{"formula": "La2ZrN2Se2", "sg": "I4/mmm", "case": "neutral V_Se, Se-rich limit", "xc": "r2SCAN", "remark": "Another defect let the crystal relax to a form that is 4 meV per atom lower, so the crystal is unstable at 0 K", "ΔEf without atomic relaxation [eV]": 4.34}
{"formula": "RuGa3 (001) surface", "sg": "P42/mnm", "case": "outermost layer a half layer of Ga, subsurface RuGa, from the bulk band edges", "xc": "HSE06", "electron affinity (EA) [eV]": 3.7}
{"formula": "MnPSe3", "sg": "C2/m", "xc": "r2SCAN+rVV10", "exfoliation energy normalised by in-plane area [meV/Å^2]": 16.4, "exfoliation energy per atom [meV per atom]": 57, "exfoliation energy from a more stable stacking [meV/Å^2]": 16.7, "ionization potential (IP) of the isolated layer [eV]": 5.78}
{"formula": "Cd0.75Rh0.25Se", "sg": "P63mc", "case": "random mixed crystal", "xc": "r2SCAN+rVV10", "remark": "The cell didn't keep the structure that is given, since its atoms lie 0.40 Å (rms) from their sites, so its values are those of a distorted form; One of its two starts of the spins gave no result, and may have been far lower, so its energies are only upper limits", "heat of formation [eV/atom]": -0.5}
{"formula": "Mg4W2O9", "sg": "C2/c", "case": "(001) surface, ending in Mg over 3 O", "xc": "r2SCAN+U", "occupied surface-state energy referenced to the valence band top [eV]": 0.11, "mean of the two principal surface stresses (tension positive) [N/m]": -2.5}
{"formula": "HfZrN (Hf fraction 0.5)", "sg": "Fm-3m", "case": "random mixed crystal", "xc": "r2SCAN", "atomic volume [Å^3/atom]": 12}
{"formula": "Ca2NF", "sg": "Fd-3m", "case": "C_N", "xc": "DD-RSH-CAM", "(+1/0) thermodynamic transition level above the valence band edge [eV]": 1.75, "(+1/0) thermodynamic transition level below the conduction band edge [eV]": 2.10, "(0/-1) thermodynamic transition level above the valence band edge [eV]": 2.79, "(0/-1) thermodynamic transition level below the conduction band edge [eV]": 1.06}
{"formula": "4H-SiC", "case": "S_C–N_i complex", "xc": "HSE06", "metastable (+1/0) thermodynamic transition level above the valence band edge [eV]": 2.90, "metastable (+1/0) thermodynamic transition level below the conduction band edge [eV]": 0.24, "metastable (0/-1) thermodynamic transition level above the valence band edge [eV]": 2.80, "metastable (0/-1) thermodynamic transition level below the conduction band edge [eV]": 0.34}
{"formula": "ZrO2", "sg": "Pca21", "case": "Ni_i", "xc": "DD-RSH-CAM", "(-1/-2) thermodynamic transition level above the valence band edge [eV]": 6.15, "(-1/-2) thermodynamic transition level below the conduction band edge [eV]": 0.29}
{"formula": "Tm4O4(BO3)Cl", "sg": "P21/c", "case": "Mg_Tm, crystallographic site 4e, x/a = 0.32, y/b = 0.61, z/c = 0.78", "xc": "r2SCAN with HSE06 band edges", "remark": "further charges may be stable", "zero-phonon energy for electron capture at a centre of charge 0 [eV]": 5.02, "structural relaxation energy after a defect of charge 0 captures an electron [eV]": 1.58, "mean phonon energy of the q → q − 1 electron-capture transition with q = 0 [meV]": 55, "Huang–Rhys factor S (lower bound, electron capture, q = 0)": 28.7, "classical NMP barrier (e⁻ capture, initial charge state 0) [eV]": 1.88, "luminescence peak if a centre of charge 0 captures an electron radiatively [eV]": 3.44}
{"formula": "SrCaO2", "sg": "I41/amd", "case": "Sr vacancy", "xc": "r2SCAN with HSE06 band edges", "emission bandwidth at 300 K for electron capture by a center of charge -1 [eV]": 0.55}
{"formula": "HgCdS2", "sg": "Pmn21", "case": "S_Cd", "xc": "r2SCAN+rVV10 with HSE06 band edges", "remark": "further charges may be stable", "zero-phonon transition energy for hole capture by the q = 0 defect [eV]": 0.78, "relaxation energy for hole capture in charge state 0 [eV]": 0.57, "mean phonon energy ħω for hole capture at q = 0 [meV]": 16, "classical barrier for nonradiative hole capture in charge state 0 [eV]": 0.02}
{"formula": "CdSiP2", "sg": "I-42d", "case": "V_P", "xc": "r2SCAN with HSE06 band edges", "remark": "further charges may be stable", "no. of unpaired electrons for defect charge +3": 0.00, "no. of unpaired electrons for defect charge +1": 0.00, "no. of unpaired electrons for defect charge 0": 1, "no. of unpaired electrons for defect charge -1": 0.00}
{"formula": "ZnBeSe2", "sg": "I-42d", "case": "V_Se, at the chemical potential limit most favorable to the defect", "xc": "r2SCAN with HSE06 band edges", "remark": "further charges may be stable", "defect formation energy of the +2 charge state for EF at the valence band edge [eV]": -0.45, "defect formation energy of the +1 charge state for EF at the valence band edge [eV]": 1.21, "defect formation energy of the 0 charge state for EF at the valence band edge [eV]": 2.16, "defect formation energy of the -1 charge state for EF at the valence band edge [eV]": 5.21, "defect formation energy of the -2 charge state for EF at the valence band edge [eV]": 8.09, "defect formation energy of the -3 charge state for EF at the valence band edge [eV]": 11.94}
{"formula": "beta-Si3N4", "sg": "P63/m", "case": "Si on N's site next to Ti on Si's site", "xc": "HSE06", "remark": "some electrons of Si_N–Ti_Si(-3) may be the host's own", "association energy for Si_N (q = -1) + Ti_Si (q = -2) ⇌ (Si_N–Ti_Si) (q = -3) (positive means attraction) [eV]": -0.32}
{"formula": "rutile-type CaCl2 (101) surface", "case": "outermost layer Cl, subsurface Ca, from the bulk band edges", "xc": "HSE06", "electron affinity (EA) [eV]": 1.4}
{"formula": "baddeleyite-type HfO2", "case": "Mg_Hf–F_i complex", "xc": "HSE06", "remark": "Mg_Hf–F_i(-1) can rearrange into a lower defect; Mg_Hf–F_i can rearrange into a lower defect; F_i can rearrange into a lower defect", "association energy for Mg_Hf (q = 0) + F_i (q = -1) ⇌ (Mg_Hf–F_i) (q = -1) (positive means attraction) [eV]": 1.62}
{"formula": "C14H10N6S4Zn", "sg": "P21212", "case": "V_S, Wyckoff 4c, x = 0.25, y = 0.56, z = 0.21, at equilibrium with the competing phases the host would decompose into", "xc": "r2SCAN+rVV10 with HSE06 band edges", "defect formation energy of the 0 charge state for EF at the valence band edge [eV]": 1.17}
{"formula": "Zr2Ru3Sb2 (01-15) surface", "sg": "R3m", "case": "outermost layer Sb, subsurface Ru, from the bulk band edges", "xc": "HSE06", "ionization energy [eV]": 4.2}
{"formula": "corundum (Al2O3)", "case": "C_Al–Ca_Al complex", "xc": "HSE06", "association energy for C_Al (q = +2) + Ca_Al (q = +1) ⇌ (C_Al–Ca_Al) (q = +3) (positive means attraction) [eV]": 0.71, "association energy for C_Al (q = +1) + Ca_Al (q = 0) ⇌ (C_Al–Ca_Al) (q = +1) (positive means attraction) [eV]": 1.17, "association energy for C_Al (q = +1) + Ca_Al (q = -1) ⇌ (C_Al–Ca_Al) (q = 0) (positive means attraction) [eV]": 1.12, "association energy for C_Al (q = 0) + Ca_Al (q = -1) ⇌ (C_Al–Ca_Al) (q = -1) (positive means attraction) [eV]": 0.62, "association energy for C_Al (q = -1) + Ca_Al (q = -1) ⇌ (C_Al–Ca_Al) (q = -2) (positive means attraction) [eV]": 0.25}
{"formula": "orthorhombic Cu2ZnSiS4", "case": "H_i, at the chemical potential limit most favorable to the defect", "xc": "r2SCAN with HSE06 band edges", "defect formation energy at mid-gap [eV]": 1.94}
{"formula": "TiV15O24 (010) surface", "sg": "P1", "case": "outermost layer a half layer of O, subsurface a half layer of V, a half layer of O, 2 O and TiV", "xc": "r2SCAN", "workfunction [eV]": 4.4}
{"formula": "stannite Cu2CdGeSe4", "sg": "I-42m", "case": "Sb on Ge's site", "xc": "r2SCAN with HSE06 band edges", "(+1/0) thermodynamic transition level above the valence band edge [eV]": 0.71, "(+1/0) thermodynamic transition level below the conduction band edge [eV]": 0.14}
{"formula": "BaAg2S2", "sg": "P-3m1", "case": "V_S, at the chemical potential limit most favorable to the defect", "xc": "r2SCAN with HSE06 band edges", "remark": "further charges may be stable", "defect formation energy at mid-gap [eV]": 2.31}